NaCuO2 in Pmmn / r²SCAN+U / net spin moment 0.0 μ_B/atom
TaIr in P4/mmm, start: r²SCAN / G₀W₀@r²SCAN / τe at 2 eV (G₀W₀) 8.3 fs / G0W0 electron inelastic scattering length at 2 eV 3.5 nm / G0W0 hole lifetime at 2 eV 8.6 fs / G0W0 hole inelastic mean free path at 2 eV 4.4 nm / G0W0 electron inelastic scattering length at 5 eV 1.1 nm
NO2F in Fmm2 / r²SCAN+rVV10 / formation energy per atom -0.5 eV atom⁻¹
Ba2Ti3O8 in C2/m / HSE / computed bandgap 4.3 eV